{"compound": "α-cristobalite SiO2 (101) with silanol number α_OH = 4.9 nm⁻² (single silanols)", "system": "C atom (in C3H8AlO2; bonded to 3 H and C; one of 2 alike) of the adsorbed product of the step O-AlMe(OiPr)* + H2O → O-Al(OH)(OiPr)* + CH4 (earlier: AlMe2(OiPr) monomer binds at O-H and loses Me as CH4), coverage 0.61 per nm²", "method": "r2SCAN ΔSCF on r2SCAN+rVV10 geometries", "remark": "not checked against measurements; the product may have lower forms", "chemical shift of the C 1s binding energy against C with 3 H and one C as neighbours in the free AlMe2(OiPr) molecule [eV]": -0.23, "initial-state part of the C 1s shift (relative to C bonded to 3 H and C in gaseous AlMe2(OiPr)) [eV]": 0.25, "final-state (screening) part of the C 1s shift (relative to C bonded to 3 H and C in gaseous AlMe2(OiPr)) [eV]": -0.48}
{"compound": "clean Ru(0001)", "system": "C atom (bonded to H and 2 C, and to Ru of the surface; one of 4 alike) of intact adsorbed MgCp2, coverage 0.99 per nm²", "method": "r2SCAN ΔSCF on r2SCAN+rVV10 geometries", "remark": "not checked against measurements; partly dissociated, with a bond stretched by over 18%", "core-level C 1s binding-energy shift (relative to C bonded to H, 2 C and Mg in gaseous MgCp2, after adding the adsorbate-free surface's work function) [eV]": -0.89, "initial-state part of the C 1s shift (relative to C bonded to H, 2 C and Mg in gaseous MgCp2, after adding the adsorbate-free surface's work function) [eV]": 1.84, "final-state (screening) part of the C 1s shift (relative to C bonded to H, 2 C and Mg in gaseous MgCp2, after adding the adsorbate-free surface's work function) [eV]": -2.73}